First-principles data

With rev-vdW-DF2//r2SCAN+rVV10, we obtain for the reaction Ru(tmm)(CO)3 → Ru(tmm)(CO)2* + CO* (Ru(tmm)(CO)3 = tricarbonyl(trimethylenemethane)ruthenium) at a full inhibitor layer of butyltrihydroxysilane (bound by Si(nBu)(OH)3 → SiC4H11O3* + ½ H2; 5.4 per nm²) on pristine Cu(111) (1.48 nm² supercell) (remark: not checked against measurements; a surface atom is drawn up, over an unknown barrier; from a constrained structure, not a true saddle; its electronic state is in doubt; the reference layer relaxed to a lower form) an apparent barrier (transition state vs. separated reactants) of 3.46 eV, a ΔE‡ (from the adsorbed state) of 3.69 eV and a shift of the transition-state energy by the inhibitor, inhibited less uninhibited surface, each at its best site of 3.51 eV.